Simulation summary

Crystal; Space group; Functional; Result
monoclinic Mg(OH)2·H2O; C2, monoclinic; r2SCAN+D3; calculated E_g^dir 4.83 eV
tetragonal AlCeIr2Si; P4/nmm, tetragonal; GGA-PBE; net spin moment 0.14 μ_B/atom